{"compound": "Ti₂WRe", "space_group": "Fm3̄m, no. 225", "method": "r²SCAN", "modulus of rigidity [GPa]": 41, "E-modulus [GPa]": 115}
{"compound": "hübnerite (manganese tungstate)", "method": "r2SCAN+U+rVV10", "modulus of rigidity [GPa]": 58, "E-modulus [GPa]": 153}